First-principles data

[TASK] SnPbMg₂Se₂Te₂ (P3m1), -1% (0001) biaxial strain: strong-absorption onset (α = 10 μm⁻¹) = 3.050 eV, reflectance at 589 nm = 22.18 %, refractive index n (λ = 589 nm) = 2.780, imaginary refractive index (589 nm) = 0.000, refractive index n (λ = 193 nm) = 1.042, imaginary refractive index (193 nm) = 1.578
[DFT (LDA)] CSe₂ (P4₂/mnm), at a pressure of 3 GPa (remark: doubtful): directionally averaged hole effective mass (harmonic mean) = 0.466 m_e
[PET-MAD-S 1.6 (machine-learned potential)] Ta₃Si₅Ge (C2) (remark: without LO-TO splitting): highest phonon wavenumber at q = 0 (without LO–TO splitting) = 391 cm-1
[DFT (LDA)] Mg₂CuAlS₄ (I4̄2m) (remark: doubtful: it includes the strain energy of another functional's geometry): formation energy = -1.20 eV per atom